First-principles data

| compound | space group | method | result |
|---|---|---|---|
| Os(0001) at 160 °C and 10000 Pa | - | PBE | minimum energy change for swapping with a second-layer atom 0.00 eV; activation energy for OH + H 0.79 eV |
| trigonal CdO6TeTh | P312 | r2SCAN+rVV10 | highest hole effective mass in any crystal direction 4.74 m_0; separation ΔE between the top valence band and the next lower band at the hole band edge 0.12 eV; smallest splitting between the lowest and next conduction bands near the conduction band minimum 2.02 eV; closest approach in energy of the top valence band to the next lower band around the VBM 0.00 eV |